1. K₂CuVS₄ (Fddd): HSE06 hybrid DFT electron Fermi-surface complexity factor calculated with the HSE06 hybrid functional 1.8, HSE06 conduction-band effective mass in the light-mass direction 1.75 m_e, largest principal electron effective mass (HSE06) 17.52 m_e, HSE06 minimum direct CB1–CB2 splitting near the CBM 0.00 eV, assured electron complexity factor (HSE06) 1.8, assured m*_DOS,e (HSE06) 4.58 m_e
2. BaAuSb (P63/mmc): r2SCAN meta-GGA incompressibility 50 GPa
3. Hg₈In (210) (I4/mmm): r2SCAN+rVV10 (remark: perhaps lowered by a distortion) surface energy 0.47 J/m2
4. Fe₃Rh (P4/mmm): r2SCAN meta-GGA shear modulus μ 98 GPa, Young's modulus 254 GPa